DFT results

Calculations on Sr2Ca2MgCdP4 (space group Cm, #8) with LDA (remark: doubtful: it includes the strain energy of another functional's geometry) yield a mixing enthalpy with respect to Cmc21 SrCaMgP2 and Cmc21 SrCaCdP2 of -0.210 meV/atom.